DFT results

formula & space group & case & method & remark & result \\
\hline
Si$_3$C & #156 & - & WC & - & theoretical band gap 0.00 eV \\
CsKLa2O4 & P-6m2 & - & DFT-LDA & doubtful: it includes the strain energy of another functional's geometry & E$_{form}$ -2.90 eV atom⁻¹ \\
Ba$_4$SrAu$_2$S$_8$ & #139 & - & DFT-LDA & - & theoretical band gap 0.00 eV \\
Zr$_3$CuAu$_2$Ga$_3$Sn$_3$ & #2 & -1% biaxial strain in the (010) plane & r2SCAN meta-GGA & without LO-TO splitting & maximum zone-center phonon frequency (no LO-TO splitting) 225 1/cm \\